DFT results

- reactant complex of the gas-phase protolysis MoH2(EtCp)2 + HCl → MoH(EtCp)2Cl + H2, total electron spin 0: PW6B95-D3(BJ)//ωB97X-D3(BJ) (remark: not checked against measurements) H<sub>rel</sub> (298 K, separated reactants as zero) -36.1 kJ mol⁻¹
- H-covered AlN(000-1), reaction GeH4(g) + H* → GeH3* + H2(g) (exchange with a surface group; the molecule's Ge atom gives one of its own H atoms to the leaving group, and takes the surface's) at a surface N atom, H on three top atoms in four, 1.00 nm² cell: transition-state theory on r2SCAN+rVV10 (remark: not checked against measurements; a lower path may exist) log10(r/s⁻¹) per free site from the gas at 1 Torr and 1100 °C -2.1, log10(r/s⁻¹) per free site from the gas at 1 Torr and 1350 °C -0.6, log10(r/s⁻¹) per free site from the gas at 1 Torr and 1600 °C 0.5, log10 of the rate constant of crossing the barrier from an intermediate in s⁻¹, 1100 °C 3.1, log10 of the rate constant of crossing the barrier from an intermediate in s⁻¹, 1350 °C 4.8, log10 of the rate constant of crossing the barrier from an intermediate in s⁻¹, 1600 °C 6.0
- product complex of the gas-phase silylation Cu(iPr-amd) + SiHCl3 → Cu(SiCl3) + HiPr-amd, singlet; HiPr-amd: N,N'-diisopropylacetamidine, iPr-amd: N,N'-diisopropylacetamidinate: PW6B95-D3(BJ)//ωB97X-D3(BJ) (remark: not checked against measurements) H<sub>rel</sub> (298 K, separated reactants as zero) -206.9 kJ mol⁻¹
- Mo2C in Pbcn, dissolved Ag, rich limits set by the pure elements or spontaneous vacancies, ignoring other compounds: PBEsol on r2SCAN geometries (remark: not checked against measurements) Q<sub>int</sub> (equilibrium, Mo-rich, from the most stable site) 4.75 eV, Q<sub>int</sub> (equilibrium, C-rich, from the most stable site) 5.06 eV
- a C dangling bond (backed by three Si) near the interface of SiO2 on the polar faces of 4H-SiC (model 3), 0.7 Å into the 4H-SiC from interface 2, the C face, (000-1), of 4H-SiC against SiO2, total charge +1, reaction: C-H → bare C + H in a nearby bond: HISS + transition-state theory with a kT/h prefactor (remark: one path at one site in one model; the bonds that change differ from those named; the products have a lower arrangement; the same calculation in HSE06 missed its lab check) log10(k<sub>reverse</sub> [s⁻¹]) at 125 °C, incl. ZPE 2.8, log10(k<sub>reverse</sub> [s⁻¹]) at 400 °C, incl. ZPE 7.2
- gas-phase dissociative electron attachment e⁻ + CrO2(OEt)2 → CrO(OEt)2 + O⁻: B2GP-PLYP-D3(BJ)//ωB97X-D3(BJ) (remark: not checked against measurements; the double hybrid and the other functionals disagree; spin-contaminated) thermochemical threshold at 0 K 5.10 eV
- Hf adatom on bare WC(0001), W-terminated: transition-state theory on r2SCAN+rVV10 (remark: this method missed its lab check on barriers) adatom hop rate per path along the easy diffusion direction at 25 °C 5.6e+07 s⁻¹, adatom hop rate per path along the easy diffusion direction at 100 °C 4.3e+08 s⁻¹, adatom hop rate per path along the easy diffusion direction at 250 °C 4.5e+09 s⁻¹, adatom hop rate per path along the easy diffusion direction at 400 °C 1.6e+10 s⁻¹
- alpha-quartz SiO2 in P3221, C on O's site next to P on Si's site, net spin 2 μB at charge +1 and 1 μB at charge 0: HSE06 (0/+1) CTL above the VBM 3.24 eV, (0/+1) CTL below the CBM 4.58 eV